| Crystal | Symmetry | Case | Method | Remark | Result |
|---|---|---|---|---|---|
| GaAgTeSe | Cc | electrons as charge carriers | r2SCAN+SOC | The undoped crystal's own electrons and holes change the coefficient by 10 μV/K or more up to 10¹⁸ per cm³ at 900 K, and the second set's often at heavier doping and lower temperature too. Those values hang on the gap, and on giving electrons and holes the same relaxation time. r2SCAN usually makes a gap too narrow. HSE06 gives these bands a gap of 1.20 eV | Seebeck coefficient at 600 K and a carrier concentration of 1e+18 cm⁻³ -287 μV K⁻¹; Seebeck coefficient at 600 K and a carrier concentration of 1e+19 cm⁻³ -122 μV K⁻¹ |
| ordered Ga0.875Al0.125Sb | F-43m | hole transport | r2SCAN+SOC | The undoped crystal's own electrons and holes change the coefficient by 10 μV/K or more up to 10¹⁸ per cm³ at 600 K and up to 10¹⁹ at 900 K, and the second set's often at heavier doping and lower temperature too. Those values, of which some even have their sign reversed, hang on the gap, and on giving electrons and holes the same relaxation time. r2SCAN usually makes a gap too narrow. HSE06 gives these bands a gap of 0.76 eV | Seebeck coefficient at 900 K and a carrier concentration of 1e+18 cm⁻³ -60 μV K⁻¹; Seebeck coefficient at 900 K and a carrier concentration of 1e+19 cm⁻³ 297 μV K⁻¹; Seebeck coefficient at 900 K and a carrier concentration of 1e+20 cm⁻³ 181 μV K⁻¹ |
| MnInHfS3 | Cmcm | - | r²SCAN | - | maximum phonon frequency 365 cm-1; mean vibrational frequency 173 cm-1; equivalent Debye temperature for the first phonon frequency moment 333 K; largest phonon band gap 57 cm-1; vibrational zero-point energy 32.3 meV per atom; constant-volume specific heat capacity at 298 K 0.312 kJ/(kg K) |
| alpha-cadmium sulfate | - | - | r²SCAN | - | C11 163 GPa; C12 59.3 GPa; C13 69.2 GPa; C22 94.2 GPa; C23 28.7 GPa; C33 98.4 GPa |